Computed values

Formula; Space group; Functional; Result
YAgMgF₆; P4₂nm; r²SCAN shifted to the HSE06 gap; "onset of direct absorption at 1 per μm 5.87 eV; calculated onset above band gap 0.94 eV; onset of direct absorption at 10 per μm 8.28 eV; direct absorption at 589 nm 0.00 per μm; efficiency of an ideal solar cell 0.5 μm thick by direct absorption 0.0 %"
narsarsukite (Na₂TiSi₄O₁₁); -; DFT-r2SCAN; "bulk over shear modulus 1.29; longitudinal sound speed 6.85 km/s; transverse sound speed 4.23 km/s; mean sound speed 4.67 km/s; Debye temperature 598 K; minimum lattice thermal conductivity 1.6 W/(m K)"
BaLaPt2Sb2; P-3m1; r²SCAN+rVV10; states at Fermi level with spin-orbit coupling 0.35 per eV per atom
Zr₄PdGa; P4/mcc; DFT-r2SCAN; "nearest neighbours (Ga–Ga) 2.70 Å; nearest neighbours (Pd–Pd) 2.70 Å; nearest neighbours (Zr–Ga) 2.87 Å"